- Li4Se3S (space group P3m1): r2SCAN+rVV10 mixing energy relative to LiS and LiSe in the P63/mmc structure 9.099 meV atom⁻¹
- Li2SeS (space group P63mc): DFT (LDA) mixing energy relative to LiS and LiSe in the P63/mmc structure 12.65 meV atom⁻¹, frequency of the highest optical mode at Γ in the computed cell 342.1 cm-1